Simulation summary

| formula | symmetry | functional | remark | result |
|---|---|---|---|---|
| Cmcm YSi(111) on F-43m ZnS(110) | - | r2SCAN+rVV10 | this method failed a lab check: work of separation | work of separation 1.35 J/m² |
| monoclinic Cr3ZnO4 | Cm, no. 8 | DFT (r2SCAN) | - | smallest cell that fits GaN(0001) within 2% 106 Å²; strain at the best simple match to GaN(0001) 4.4 % |